First-principles data

CuZn2AlS4 (I-4) was studied in HSE06 hybrid DFT, where its magnetic moment equals 0.00 μB/atom.
ThCr2Si2-type Co2SmP2 was studied in r2SCAN meta-GGA (remark: 4f moments left out; the magnetic order is undecided), where its magnetic moment equals 0.36 μB/atom.
Within r²SCAN+rVV10, tetragonal Al2 Be1 S4 (I$\bar{4}$) is found to have a magnetic moment of 0.00 μB/atom.
hexagonal Hf1 Nd3 Sb5 (P6$_3$/mcm) was studied in r²SCAN+rVV10 (remark: 4f moments left out), where its magnetic moment equals 0.00 μB/atom.
Within r²SCAN+rVV10, tetragonal O2 Ta1 (I4$_1$/amd) is found to have a magnetic moment of 0.00 μB/atom.
Within r2SCAN meta-GGA, cubic F6 Rb2 Si1 (Fm$\bar{3}$m) is found to have a magnetic moment of 0.00 μB/atom.
Within DFT (PBEsol), hexagonal Be3 Cl13 Li4 Na3 (P6$_3$) is found to have a magnetic moment of 0.00 μB/atom.
tetragonal Bi1 I2 Na1 Sr1 (P4/nmm) was studied in r²SCAN+rVV10, where its magnetic moment equals 0.00 μB/atom.